Within DD-PBE0 on HSE06 geometries, a chlorine–gallium defect pair (Cl(O)–Ga(Zr)) in monoclinic zirconia (P21/c) (charge -1, spin 1/2, on the O site with 3 Zr at a mean 2.09 Å, about C1 symmetry, nucleus: Zr with 7 O at 2.07 to 2.27 Å, 3.18 Å from the atom with the most spin) (remark: not checked against measurements; this charge is never the stable one) is found to have a quadrupole coupling eQVzz/h of ⁹¹Zr of -11.8 MHz.